DFT results

When 1T-titanium diselenide [P-3m1, no. 164] (4 GPa, 1T-type octahedral starting geometry) is calculated with r2SCAN+rVV10, the mean density of states in a window of roughly ±0.2 eV centred on EF is 0.261 states/eV per atom and the avg. Fermi velocity vF is 3.920 10⁵ m/s.